First-principles data

AlMnTi2 (space group P4/mmm) | r²SCAN | ρλ along the worst axis 33.6 ×10⁻¹⁶ Ω m²
W4VTa (space group P4/mmm) | r²SCAN | ρλ along the worst axis 13.0 ×10⁻¹⁶ Ω m²
Y3ScP4 (space group P2/c) | r²SCAN | ρλ along the worst axis 98.3 ×10⁻¹⁶ Ω m²
PbPdNa2 (space group C2/m) | r²SCAN | ρλ along the worst axis 34.8 ×10⁻¹⁶ Ω m²
Sr2Mg3Cu2 (space group C2/m) | r²SCAN | ρλ along the worst axis 22.1 ×10⁻¹⁶ Ω m²
AlNi2Ca2 (space group C2/c) | r²SCAN | ρλ along the worst axis 44.4 ×10⁻¹⁶ Ω m²
AuCuSrGe2 (space group I-4m2) | r²SCAN | ρλ along the worst axis 16.3 ×10⁻¹⁶ Ω m²
Au2Ba8P (space group C2/m) | r²SCAN | ρλ along the worst axis 89.6 ×10⁻¹⁶ Ω m² | current spin polarization -14 %
Al6Ca (space group P4/nbm) | r²SCAN | ρλ along the worst axis 38.5 ×10⁻¹⁶ Ω m²
In2Sr3Ge2 (space group Immm) | r²SCAN | ρλ along the worst axis 352 ×10⁻¹⁶ Ω m²
Ti2Ru5AlB2 (space group P4/mbm) | r²SCAN | ρλ along the worst axis 24.0 ×10⁻¹⁶ Ω m²
NiBiSe (space group P3m1) | r2SCAN+rVV10 | ρλ along the worst axis 25.2 ×10⁻¹⁶ Ω m²
InV2C (space group P6_3/mmc) | r²SCAN | ρλ along the worst axis 18.1 ×10⁻¹⁶ Ω m²
Hf3Sc2MgN6 (space group C2/m) | r²SCAN | ρλ along the worst axis 15.7 ×10⁻¹⁶ Ω m²
Rh5Sc2SiB2 (space group P4/mbm) | r²SCAN | ρλ along the worst axis 120 ×10⁻¹⁶ Ω m²
FeVNb (space group Amm2) | r²SCAN | ρλ along the worst axis 37.0 ×10⁻¹⁶ Ω m²
V5Ga4 (space group I4/mmm) | r²SCAN | ρλ along the worst axis 43.8 ×10⁻¹⁶ Ω m² | current spin polarization 47 %
Ga2AuLa2 (space group C2/m) | r²SCAN | ρλ along the worst axis 43.7 ×10⁻¹⁶ Ω m²
ZnPdMg4 (space group I422) | r²SCAN | ρλ along the worst axis 12.9 ×10⁻¹⁶ Ω m²
AuNi3Si6 (space group R-3m) | r²SCAN | ρλ along the worst axis 62.3 ×10⁻¹⁶ Ω m²
SnZr2N (space group P6_3/mmc) | r²SCAN | ρλ along the worst axis 32.5 ×10⁻¹⁶ Ω m²
BaAu2Al2 (space group C2/c) | r²SCAN | ρλ along the worst axis 33.1 ×10⁻¹⁶ Ω m²
Cu4Hf3 (space group I4/mmm) | r²SCAN | ρλ along the worst axis 47.1 ×10⁻¹⁶ Ω m² | current spin polarization -18 %
Pt4Pd3Ti (space group I4/mmm) | r²SCAN | ρλ along the worst axis 20.0 ×10⁻¹⁶ Ω m²
Al2AgMg2 (space group C2/m) | r²SCAN | ρλ along the worst axis 18.4 ×10⁻¹⁶ Ω m²
Nb4Co2In5 (space group P2/m) | r²SCAN | ρλ along the worst axis 57.7 ×10⁻¹⁶ Ω m²
Rb4RhSbBr12 (space group P4/mmm) | r2SCAN+rVV10 | ρλ along the worst axis 423 ×10⁻¹⁶ Ω m²
InRh2Ba (space group P6_3/mmc) | r²SCAN | ρλ along the worst axis 54.7 ×10⁻¹⁶ Ω m²
Au4PdCa5 (space group P4/mmm) | r²SCAN | ρλ along the worst axis 12.5 ×10⁻¹⁶ Ω m²
AgRhMg2 (space group P4/mmm) | r²SCAN | ρλ along the worst axis 14.8 ×10⁻¹⁶ Ω m²
Cu4Sr3Sb4 (space group Immm) | r²SCAN | ρλ along the worst axis 400 ×10⁻¹⁶ Ω m²
ZnCuNi3La (space group P2/m) | r²SCAN | ρλ along the worst axis 29.8 ×10⁻¹⁶ Ω m²